HSE06 gives SrMg5 (P4/mmm) a density of states within about 0.4 eV of the Fermi level of 0.415 states/eV per atom.
PET-OMAD-S (machine-learned potential) predicts that SrHN (#107) has a volume of 14 Å³ per atom.
HSE06 predicts that PdNbTiHf(1 1 0) (#99) (thickness t = 6.9 Å) has a density of states within about 0.2 eV of the Fermi level of 0.842 states/eV per atom.
r2SCAN gives NbTaHf2O8 (#35) a theoretical band gap of 0.0 eV.
r2SCAN gives Zr2Hf2MgN5 (#8) a density of states within about 0.4 eV of the Fermi level of 0.206 states/eV per atom and an energy of mixing from MgHf4N5 and MgZr4N5 in the I4/m structure of -1.693 meV/atom.
r2SCAN predicts that the (010) surface of Sr2ZrO4 (Pbam) (10.2 Å film) has an electron affinity of 1.0 eV.
r2SCAN predicts that V2Ti2ZrN5(1 1 0) (#139) (thickness t = 6.4 Å) (remark: doubtful) has a spin polarisation near the Fermi level of -4.19 %.
PBEsol predicts that NbTi8 (#139) has a theoretical band gap of 0.0 eV.
rev-vdW-DF2 gives a sheet of ZrSnS4 (C2/c) (1 layer) an electron affinity of 5.9 eV.
mBEEF gives a neutral O vacancy (site 2 of 3) in BaO6Br2 (C2/c) (36-atom cell, from the pure elements) (remark: doubtful: it includes the strain energy of another functional's geometry) a formation energy of 0.9 eV.
MACE-MPA-0 (machine-learned potential) gives substitutional bismuth on the aluminum site in CsCl-type AlIr (substituted fraction x = 1/16) a substitution energy of 5.3 eV.
HISS predicts that a (1 1 1)-oriented surface of lithium hexahydridoplatinate(IV) (#225) (thickness t = 15.3 Å) has a theoretical band gap of 4.6 eV.
LDA predicts that a freestanding sheet of zinc molybdate has an ionization potential of 8.0 eV.
BEEF-vdW gives substitutional copper on the cobalt site (12-fold site) in Co21B6Sn2 (#225) (substituted fraction x = 1/21) (remark: doubtful: it includes the strain energy of another functional's geometry) a substitution energy of 0.0 eV.
TASK gives a neutral vacancy on the antimony sublattice in RuZr5Sb3 (#193) (36-atom simulation cell) a density of states within about 0.4 eV of the Fermi level of 0.667 states/eV per atom.
vdW-DF2 gives Sn2S3Te (#156) a density of states within about 0.4 eV of the Fermi level of 0.252 states/eV per atom.